Calculated properties

Sc2Se3 in P-31c; DFT-r2SCAN; maximum polar LO phonon wavenumber 314 cm⁻¹
Sr2MgSnO5 in Cmc21; DFT-r2SCAN; maximum polar LO phonon wavenumber 639 cm⁻¹
Gd3Y13O24 (gadolinium yttrium oxide) in C2; r²SCAN and HSE06; maximum polar LO phonon wavenumber 626 cm⁻¹
CdI2-type silicon(IV) sulfide; r²SCAN and r²SCAN+rVV10; maximum polar LO phonon wavenumber 592 cm⁻¹